At the HSE06 level, delta′-NbN (P63/mmc) (-0.75% uniaxial strain along [1-100]) shows a density of states N(E) averaged over approximately EF ± 0.2 eV of 0.126 states/eV per atom, a strain energy per atom of 1.001 meV/atom and a uniaxial stress (tension positive) of -4.194 GPa. According to PBEsol, HfAu4 (I4/m) (+0.5% uniaxial strain along [001]) has a density of states N(E) averaged over approximately EF ± 0.2 eV of 0.291 states/eV per atom, a strain energy per atom of 0.062 meV/atom and a uniaxial stress (tension positive) of 0.280 GPa.